Calculated properties

formula & space group & system & method & result \\
\hline
rhombohedral HfZrC2 & R-3m, #166 & - & PBEsol & length of lattice vector a 3.281 Å; c-axis length 32.15 Å; density ρ 9.768 g/cm³; average nearest-neighbor distance 2.316 Å \\
Ga3Al5N3As5 & Cm & +1.5% biaxial strain in the (100) plane & PBEsol & length of lattice vector a 23.10 Å; unit-cell edge length b 3.868 Å; c-axis length 6.735 Å; density ρ 4.200 g/cm³; average nearest-neighbor distance 2.155 Å; min. Ga–1NN distance 1.935 Å \\